Simulation summary

1. F-43m InAs(110) on Ia-3 Tm2O3(110): r2SCAN+rVV10 with HSE06 band edges (remark: 4f levels left out) valence band offset of InAs with respect to Tm₂O₃ 2.41 eV, conduction band offset of InAs with respect to Tm₂O₃ -2.94 eV
2. HfO₂(210) [Pca2₁]/rhombohedral B₆O(011̄2) heterojunction: r2SCAN+rVV10 with HSE06 band edges valence band offset of HfO₂ with respect to B₆O -3.44 eV, conduction band offset of HfO₂ with respect to B₆O -0.205 eV
3. Pnma BaH2(100) on F-43m ZnS(110): r2SCAN+rVV10 with HSE06 band edges valence band offset of BaH₂ with respect to ZnS -0.568 eV, conduction band offset of BaH₂ with respect to ZnS -0.0882 eV
4. 4H SiC(0001)A on Pn-3m Cu2O(111): r2SCAN+rVV10 with HSE06 band edges valence band offset of SiC with respect to Cu₂O -0.243 eV, conduction band offset of SiC with respect to Cu₂O 0.946 eV
5. cubic AlP(100)/cubic SrTiO₃(100) heterojunction, lattice match 3: r2SCAN+rVV10 with HSE06 band edges valence band offset of AlP with respect to SrTiO₃ 2.28 eV, conduction band offset of AlP with respect to SrTiO₃ 1.21 eV
6. orthorhombic BiTaO₄(110)/trigonal SiO₂(011̄1) heterojunction, lattice match 2: r2SCAN+rVV10 with HSE06 band edges valence band offset of BiTaO₄ with respect to SiO₂ 0.860 eV, conduction band offset of BiTaO₄ with respect to SiO₂ -2.79 eV
7. R-3m CdCN2(01-12) on R-3m KErTe2(10-11): r2SCAN+rVV10 with HSE06 band edges (remark: 4f levels left out) valence band offset of CdCN₂ with respect to KErTe₂ -0.511 eV, conduction band offset of CdCN₂ with respect to KErTe₂ 1.44 eV
8. cubic TaRuSb(100)/cubic KMnF₃(100) heterojunction: r2SCAN+rVV10 with HSE06 band edges valence band offset of TaRuSb with respect to KMnF₃ 1.45 eV, conduction band offset of TaRuSb with respect to KMnF₃ -2.38 eV
9. Fm-3m Cs2PtCl6(110) on I-42d CuGaS2(110): r2SCAN+rVV10 with HSE06 band edges valence band offset of Cs₂PtCl₆ with respect to CuGaS₂ -2.09 eV, conduction band offset of Cs₂PtCl₆ with respect to CuGaS₂ -1.12 eV
10. P213 ZrOS(110) on Fd-3m Si(100), fit 2: r2SCAN+rVV10 with HSE06 band edges valence band offset of ZrOS with respect to Si -2.23 eV, conduction band offset of ZrOS with respect to Si 0.133 eV
11. tetragonal Ca₄Sb₂O(001)/orthorhombic CaCl₂(010) heterojunction, lattice match 4: r2SCAN+rVV10 with HSE06 band edges valence band offset of Ca₄Sb₂O with respect to CaCl₂ 4.59 eV, conduction band offset of Ca₄Sb₂O with respect to CaCl₂ -1.09 eV
12. Pbcn AlTaO4(010) on P63mc BeO(11-20): r2SCAN+rVV10 with HSE06 band edges valence band offset of AlTaO₄ with respect to BeO 0.263 eV, conduction band offset of AlTaO₄ with respect to BeO -4.35 eV